Simulation summary

According to r2SCAN+D3(BJ), BiTe (Fm3̄m, #225) (ε_biax = +0.75% in the (001) plane) has a density of states within about 0.2 eV of the Fermi level of 0.765 states/eV per atom, a mean Fermi velocity of 12.13 10⁵ m/s, an energy relative to the unstrained cell of 1.729 meV/atom and a mean in-plane stress, positive in tension of 0.959 GPa.